Simulation summary

| compound | space group | theory | remark | result |
|---|---|---|---|---|
| C₇H₆N₄O | P1̄, No. 2 | rVV10 | doubtful: the cell isn't fully relaxed | E_form 0.04 eV atom⁻¹ |
| V2WMo2 | R-3m | PBEsol+DMFT | - | largest persistent d-electron local moment in the paramagnet 0.135 Bohr magnetons; largest equal-time local magnetic moment of any d shell 1.820 Bohr magnetons; quasi-particle mass in units of the bare band mass 1.158 |